DFT results

PBEsol gives a neutral silicon-site vacancy in MgZnSiO4 [Pmc21, No. 26] (28-atom cell, from the pure elements) (remark: doubtful: the cell isn't fully relaxed) a defect formation energy of 13.53 eV.
HSE06 gives a neutral iridium-on-magnesium antisite in MgIr2In [P4/mmm, No. 123] (32-atom cell, from the pure elements) (remark: doubtful: it includes the strain energy of another functional's geometry) a defect formation energy of 2.29 eV.
SevenNet-0 (machine-learned potential) predicts that a neutral sulfur-site vacancy in BaAl2S4 [P4/nbm, No. 125] (28-atom cell, from the pure elements) has a defect formation energy of 3.37 eV.
PBEsol predicts that a neutral N vacancy (next to 6 In) in YIn3N4 [Pm-3m] (32-atom cell, from the pure elements) has a defect formation energy of 1.34 eV.
PBEsol gives a neutral Co-on-In antisite (next to 1 Co, 4 Hf, 5 In and 2 Zr) in Hf2Zr2Co2In5 [P2/m] (33-atom cell, from the pure elements) a defect formation energy of 1.47 eV.
PBEsol gives a neutral Y interstitial in Mg3Y3PdGa2 [P31m] (27-atom cell, from the pure elements) (remark: doubtful: a label or description may not fit the structure that was computed) a defect formation energy of 2.78 eV.
r²SCAN gives a neutral palladium-site vacancy in Sc4Pd2Al [R-3m, No. 166] (28-atom cell, from the pure elements) a defect formation energy of 2.77 eV.
r²SCAN gives the neutral vanadium self-interstitial in NaSrVF6 [P312, No. 149] (27-atom cell, from the pure elements) a defect formation energy of 0.85 eV.
LDA gives a neutral arsenic-on-antimony antisite (site 5 of 5) in Al6AsSb5 [Cm, No. 8] (48-atom cell, from the pure elements) (remark: doubtful: it includes the strain energy of another functional's geometry) a defect formation energy of -0.40 eV.
rVV10 gives a neutral selenium-on-tellurium antisite (site 4 of 4) in In3Ga5Te4Se4 [Pm, No. 6] (32-atom cell, from the pure elements) a defect formation energy of -0.38 eV.
optPBE-vdW gives a neutral platinum-on-iron antisite (next to 12 Fe and 2 Pt) in Fe8Pt [I4/mmm, No. 139] (27-atom cell, Fe-rich) (remark: doubtful: it includes the strain energy of another functional's geometry) a defect formation energy of 0.39 eV.
r²SCAN+SOC gives a neutral Te vacancy in PtGeTe [P213] (24-atom cell, from the pure elements) (remark: doubtful: it includes the strain energy of another functional's geometry) a defect formation energy of 2.43 eV.
SevenNet-l3i5 (machine-learned potential) gives a neutral lanthanum-site vacancy (site 2 of 2) in La6CuSe5 [C2/m, No. 12] (36-atom cell, from the pure elements) a defect formation energy of 2.08 eV.
r²SCAN predicts that a neutral C interstitial in Y8GeAs3Te3 [R-3m] (30-atom cell, from the pure elements) has a defect formation energy of -0.52 eV.
r²SCAN+SOC predicts that a neutral copper-site vacancy (site 5 of 5) in SrMgCu10 [Pmmm, No. 47] (24-atom cell, from the pure elements) (remark: doubtful: it includes the strain energy of another functional's geometry) has a defect formation energy of 1.14 eV.
HSE06 predicts that a neutral Hf vacancy in HfZrNb2N4 [P-6m2] (32-atom cell, from the pure elements) (remark: doubtful: it includes the strain energy of another functional's geometry) has a defect formation energy of 1.75 eV.
r²SCAN predicts that a neutral silicon-on-cobalt antisite in Sr2RuCoSi2 [P-4m2, No. 115] (24-atom cell, from the pure elements) has a defect formation energy of 1.17 eV.
HSE06 predicts that a neutral molybdenum-on-tungsten antisite in WMo2S5Te [P3m1, No. 156] (63-atom cell, from the pure elements) (remark: doubtful: it includes the strain energy of another functional's geometry) has a defect formation energy of -0.20 eV.
LDA gives a neutral cobalt-on-gallium antisite in V2CoGa [P4/mmm, No. 123] (32-atom cell, from the pure elements) (remark: doubtful: it includes the strain energy of another functional's geometry) a defect formation energy of 0.41 eV.
PET-OMat-S (machine-learned potential) predicts that a neutral iron-site vacancy (site 5 of 6) in Fe14ZnGe [Cmmm, No. 65] (32-atom cell, from the pure elements) has a defect formation energy of 1.94 eV.
OFR2 gives a neutral scandium-on-yttrium antisite (site 1 of 2) in La12Y3Sc [P4/mmm, No. 123] (32-atom cell, from the pure elements) (remark: doubtful: it includes the strain energy of another functional's geometry) a defect formation energy of 0.17 eV.
HSE06 predicts that a neutral rhodium-on-scandium antisite (8-fold site) in Sc3Rh4Cu [R-3m, No. 166] (32-atom cell, from the pure elements) (remark: doubtful: it includes the strain energy of another functional's geometry) has a defect formation energy of 3.73 eV.
rev-vdW-DF2 gives a neutral rhodium-site vacancy (8-fold site) in Ru2Rh3CoAl6 [I4/mmm, No. 139] (24-atom cell, from the pure elements) (remark: doubtful: it includes the strain energy of another functional's geometry) a defect formation energy of 2.49 eV.
HSE06 predicts that a neutral scandium-site vacancy (site 1 of 4) in Sc4GaAl2N7 [Cm, No. 8] (28-atom cell, from the pure elements) (remark: doubtful: it includes the strain energy of another functional's geometry) has a defect formation energy of 10.94 eV.